MgAg2Zn (Fm-3m), Cd substituting for Mg, 1 in 8 / DFT-HSE06 / density of states N(E) averaged over approximately E$_{F}$ ± 0.4 eV: 0.248 states/eV per atom
Hf4C3O (Cmmm) / r²SCAN+SOC / density of states N(E) averaged over approximately E$_{F}$ ± 0.4 eV: 0.217 states/eV per atom
Al$_{3}$Ru$_{4}$W (I4/mmm), neutral tungsten vacancy (V$_{W}$), cell size N$_{atoms}$ = 32 / DFT-HSE06 / density of states N(E) averaged over approximately E$_{F}$ ± 0.4 eV: 0.468 states/eV per atom
D022 NbAl3 (I4/mmm), Mg substituting for Nb, 1 in 9 / HSE03 / density of states N(E) averaged over approximately E$_{F}$ ± 0.4 eV: 0.162 states/eV per atom
In$_{5}$Sr (P6/mmm), neutral strontium vacancy (V$_{Sr}$), cell size N$_{atoms}$ = 36 / BEEF-vdW (remark: doubtful) / density of states N(E) averaged over approximately E$_{F}$ ± 0.4 eV: 0.514 states/eV per atom
IrTaSi (Pnma) / DFT-r2SCAN / density of states N(E) averaged over approximately E$_{F}$ ± 0.4 eV: 0.267 states/eV per atom
BiIn$_{3}$Ag$_{2}$ (Fmm2) / r²SCAN+rVV10 / density of states N(E) averaged over approximately E$_{F}$ ± 0.4 eV: 0.388 states/eV per atom
ScFe3 (R-3m) / DFT-PBEsol / density of states N(E) averaged over approximately E$_{F}$ ± 0.4 eV: 0.962 states/eV per atom / spin polarisation in the vicinity of the Fermi level: -2.58 % / maximum spin magnetic moment on a single atom: 1.791 μ_B